At the rev-vdW-DF2 level, the surface step Al(CH3)3I* + Cu* → Al(CH3)2I* + Cu(CH3)* on the Al/Cu-terminated (101) surface of θ-CuAl2 (remark: the saddle is only one stage's, and another may be higher; DFT didn't follow the whole path) shows an Al-C bond length in the transition state (breaking bond) of 2.62 Å, a r(C···Cu) of the newly forming bond in the transition structure of 2.10 Å, an abs(ν_imag) at the TS, rigid slab of 22 cm⁻¹, a q_Bader(ads) at the TS of -1.36 e and an E_ZPE(TS) − E_ZPE(IS) of 0.00 eV. At the rev-vdW-DF2 level, Al(CH3)2F* → Al(CH3)F* + CH3* on Rh(211) shows an Al-C bond length in the transition state (breaking bond) of 2.49 Å, an abs(ν_imag) at the TS, rigid slab of 48 cm⁻¹, a q_Bader(ads) at the TS of 0.75 e and an E_ZPE(TS) − E_ZPE(IS) of -0.01 eV. At the rev-vdW-DF2 level, the formation of Al(CH3)Cl* and CH3* from Al(CH3)2Cl* on the Al/Ni-terminated (110) facet of NiAl already carrying 22.4 Ni adatoms per nm² (0.94 nm² cell) (remark: the surface itself rearranges) shows an Al-C bond length in the transition state (breaking bond) of 2.85 Å, an abs(ν_imag) at the TS, rigid slab of 79 cm⁻¹, a q_Bader(ads) at the TS of 0.53 e and an E_ZPE(TS) − E_ZPE(IS) of -0.01 eV.